Crystal; Symmetry; System; Functional; Angle between two O–B bonds at the central oxygen atom [degrees]
h-BN; P63/mmc; O on N's site next to Si on B's site, at the measured lattice, charge -2, C1 symmetry, atom: the defect's O, with 2 B as neighbours; DFT (r2SCAN); 139